hybrid DFT (HSE06) gives a (010)-oriented orthorhombic AuCu₅ surface [Cmmm] (11.0 Å film) an electron work function of 4.38 eV.

DFT-PBEsol gives a Si dopant on a Rh site (Si_Rh) in B2 RhIn (1 in 16) an electronic DOS in a window of about ±0.4 eV centered on the Fermi energy of 0.483 states/eV per atom.

HSEsol predicts that a (100)-oriented monoclinic ScCuSSe surface [C2/m] (12.4 Å film) (remark: doubtful: it includes the strain energy of another functional's geometry) has a surface energy γ of 0.37 J m-2.

DFT (r2SCAN) predicts that a (100)-oriented orthorhombic Cs₂PdTe₂ surface [Immm] (8.1 Å film) has a mean NN distance of 3.022 Å, a film thickness (nucleus to nucleus) of 7.181 Å and a shortest interatomic distance of 2.506 Å.

MEAM (force field) predicts that tetragonal Co₂Ni [I4/mmm] has a bulk modulus B of 200 GPa.

DFT (r2SCAN) predicts that monoclinic MnFeCo₄Ni₈ [Cm] has an atomic volume of 10.9 Å^3/atom.

DFT-PBEsol predicts that a (010)-oriented monoclinic Ba₂SbSnP surface [P2₁/m] (6.9 Å film) has a CBM depth below vacuum of 2.62 eV.

HISS gives a (100)-oriented tetragonal Sc₂MnGe₂ surface [P4/mbm] (13.0 Å film) (remark: not the ground state) an electronic DOS in a window of about ±0.2 eV centered on the Fermi energy of 0.330 states/eV per atom, a near-E_F spin polarization of 0.13 % and a maximum local spin moment of 4.533 Bohr magnetons.

hybrid DFT (HSE06) gives the (100) surface of TiRuSi [Pnma] (9.0 Å film) a calculated band gap of 0.00 eV.

DFT (r2SCAN) predicts that the (010) surface of SrH2PbO2Br2 [Cm] (4.0 Å film) has a calculated E_g^dir of 3.786 eV.

OFR2 predicts that GaAlAsSb [R3m] (remark: doubtful: it includes the strain energy of another functional's geometry) has a heat of formation of -0.29 eV per atom.

DFT-PBEsol gives an Ir dopant on a Si site (Ir_Si) in cubic calcium metasilicate perovskite (1 in 7) a substitution energy E_sub of 8.06 eV.

r2SCAN+rVV10 gives a sheet of CaGe2P2 [R-3m] (2 layers) an electronic DOS in a window of about ±0.2 eV centered on the Fermi energy of 0.075 states/eV per atom.

MS-PBEl predicts that a Co dopant on a Ni site (Co_Ni) in orthorhombic ZrNiB₄ [Cmmm] (1 in 4) (remark: doubtful: it includes the strain energy of another functional's geometry) has a substitution energy E_sub of -0.37 eV.

rVV10 gives monoclinic TiSn₄S₅Se₅ [Cm] a bulk modulus B of 34 GPa.

TM gives a (101̄1)-oriented rhombohedral SrMg₂Cu₂Sn₂ surface [R3̄m] (11.5 Å film) an electron work function of 4.12 eV.

DFT-PBEsol gives a neutral In-on-Pb antisite (site 2 of 2) in LiInPb2O6 [R3] (30-atom cell, from the pure elements) an energy of formation of 0.05 eV.

GAM gives a (101̄0)-oriented trigonal Ga₂AlAs₃ surface [P31m] (18.0 Å film) (remark: doubtful: it includes the strain energy of another functional's geometry) a surface energy γ of 0.50 J m-2.

hybrid DFT (HSE06) predicts that tetragonal Sc₃AuAl₂ [P4/mmm] has a bulk modulus B of 89 GPa.

hybrid DFT (HSE06) predicts that a (100)-oriented tetragonal RhPdAs surface [P4/nmm] (3.9 Å film) has a calculated band gap of 0.00 eV.

DFT-PBEsol predicts that a (112̄0)-oriented rhombohedral Hf₂CSe surface [R3m] (8.4 Å film) has an electronic DOS in a window of about ±0.2 eV centered on the Fermi energy of 0.437 states/eV per atom.

DFT (r2SCAN) predicts that tetragonal Y₅AuTe₄ [I4/m] has an electronic DOS in a window of about ±0.2 eV centered on the Fermi energy of 0.326 states/eV per atom.

DFT-PBEsol predicts that rhombohedral CdHg₃Se₃Te [R3m] has a G_H of 13.87 GPa, a Hill Young's modulus E_H of 37.98 GPa, a single-crystal elastic constant C11 of 70.93 GPa, a single-crystal elastic constant C12 of 38.50 GPa, a single-crystal elastic constant C13 of 34.84 GPa and a single-crystal elastic constant C33 of 76.74 GPa.

HSE03 predicts that Sc2NbZn [P4/mmm] has a calculated band gap of 0.00 eV.